{"formula": "a shorted capacitor of tetragonal (P4mm) BaTiO3 (001) between Pt(001) electrodes", "case": "17 cation planes thick, ending in BaO, fcc Pt strained to fit the film, abrupt single-domain model, with Pb in place of all the outermost cations at its top interface, polarized away from the top interface, at the interface that the polarization points toward", "xc": "r2SCAN+rVV10", "remark": "not checked against measurements", "density of atomic contacts across the interface between film-side Ba and electrode-side Pt [per nm²]": 31.8, "shortest distance from a film barium atom to an electrode platinum atom [Å]": 3.15, "avg. contact length, film Ba to electrode Pt [Å]": 3.97}